First-principles data

Calculations on NaGdW2O8 (I-4) with r2SCAN+U yield a density of 7.25 g/cm³.

With r2SCAN meta-GGA, we obtain for FePdPt (Imm2) a density of 13.81 g/cm³, an energy above competing phases of 16 meV/atom, a cohesive energy of 5.05 eV/atom and a states at Fermi level of 0.53 per eV per atom.

With r2SCAN meta-GGA, we obtain for IrBe₂ (No. 63) a density of 11.58 g/cm³, an energy above competing phases of -63 meV/atom, a cohesive energy of 5.52 eV/atom and a states at Fermi level of 0.18 per eV per atom.

Calculations on Y₃Pd₂Si₃ (No. 63) with r2SCAN meta-GGA yield a density of 5.96 g/cm³, an energy above competing phases of 4 meV/atom, a cohesive energy of 5.33 eV/atom and a states at Fermi level of 0.30 per eV per atom.

With r2SCAN meta-GGA, we obtain for HfTaRh₄B₄ (No. 1) a density of 11.75 g/cm³, an energy above competing phases of 18 meV/atom, a cohesive energy of 6.80 eV/atom and a states at Fermi level of 0.34 per eV per atom.

Calculations on MnZnGe (No. 189) with r2SCAN meta-GGA yield a density of 6.64 g/cm³, an energy above competing phases of 119 meV/atom, a cohesive energy of 2.85 eV/atom and a states at Fermi level of 0.28 per eV per atom.

Calculations on Li₃NbO₄ (No. 31) with GGA-PBE yield a density of 3.18 g/cm³, an energy above competing phases of -43 meV/atom and a cohesive energy of 5.48 eV/atom.

Calculations on NbReO₆ (No. 1) with r2SCAN+U yield a density of 5.65 g/cm³.

With r2SCAN meta-GGA, we obtain for Sr2MnNbO6 (C2/m) a density of 5.56 g/cm³, an energy above competing phases of -21 meV/atom and a cohesive energy of 6.00 eV/atom.

Calculations on LuB₂C₂ (No. 127) with GGA-PBE yield a density of 7.49 g/cm³, an energy above competing phases of 40 meV/atom, a cohesive energy of 6.87 eV/atom and a states at Fermi level of 0.16 per eV per atom.

With r2SCAN+rVV10, we obtain for Sr3SbBr3 (Pm-3m) a density of 3.98 g/cm³, an energy above competing phases of 17 meV/atom and a cohesive energy of 3.89 eV/atom.

With GGA-PBE, we obtain for Rb₂NaYF₆ (No. 225) a density of 3.60 g/cm³, an energy above competing phases of -12 meV/atom and a cohesive energy of 4.70 eV/atom.

Calculations on Na₃ReN₃ (No. 63) with r2SCAN meta-GGA yield a density of 4.64 g/cm³, a cohesive energy of 3.98 eV/atom and a states at Fermi level of 0.32 per eV per atom.

In the lab, TlBr (Pm-3m) shows a density of 7.557 g/cm³ (cubic, 290.3 K) and a cohesive energy of 2.4 eV per atom. With r2SCAN meta-GGA, we obtain for CsCl-type TlBr a density of 7.39 g/cm³, an energy above competing phases of -179 meV/atom and a cohesive energy of 2.68 eV/atom.

With r2SCAN+U, we obtain for NiMo₂O₇ (No. 5) a density of 4.06 g/cm³ and an energy above competing phases of 34 meV/atom.

With r2SCAN meta-GGA, we obtain for KMn₂H₅ (No. 23) a density of 2.26 g/cm³, an energy above competing phases of 157 meV/atom and a cohesive energy of 2.36 eV/atom.